{"formula": "rhombohedral Y2Rh3Ga", "sg": "R-3m", "xc": "r²SCAN", "surface energy weighted by Wulff facet area fractions [J m⁻²]": 1.63, "percentage area of the main crystallographic form in the equilibrium habit [%]": 18, "Wulff shape flatness": 1, "elongation of the Wulff polyhedron": 1.03, "Wulff shape sphericity Ψ": 0.98, "ΔE_f (5 nm particle) [eV atom⁻¹]": -0.683}
{"formula": "tetragonal PbAu2F8", "sg": "I-4", "xc": "r²SCAN", "surface energy weighted by Wulff facet area fractions [J m⁻²]": 0.278, "percentage area of the main crystallographic form in the equilibrium habit [%]": 39, "Wulff shape flatness": 1.06, "elongation of the Wulff polyhedron": 1, "Wulff shape sphericity Ψ": 0.93, "ΔE_f (5 nm particle) [eV atom⁻¹]": -1.590}
{"formula": "Fe2Co3Al", "sg": "P-3m1", "xc": "r²SCAN", "surface energy weighted by Wulff facet area fractions [J m⁻²]": 2.728, "Wulff shape flatness": 1.01, "elongation of the Wulff polyhedron": 1, "Wulff shape sphericity Ψ": 0.95, "ΔE_f (5 nm particle) [eV atom⁻¹]": -0.095}
{"formula": "KZnSb", "sg": "P4/nmm", "xc": "r²SCAN+rVV10", "surface energy weighted by Wulff facet area fractions [J m⁻²]": 0.34, "percentage area of the main crystallographic form in the equilibrium habit [%]": 45, "Wulff shape flatness": 1.902, "elongation of the Wulff polyhedron": 1, "Wulff shape sphericity Ψ": 0.85, "ΔE_f (5 nm particle) [eV atom⁻¹]": -0.376}